Computed values

Within SevenNet-0+D3(BJ) (machine-learned potential), titania (Pca2<sub>1</sub>, #29) (at 6 GPa) is found to have a H − H<sub>fluorite</sub> of -125.3 meV/atom.
CaF2 (P42/mnm) (at 2.5 GPa) was studied in DFT (LDA) (remark: doubtful: it includes the strain energy of another functional's geometry), where its H − H<sub>fluorite</sub> equals 138.8 meV/atom.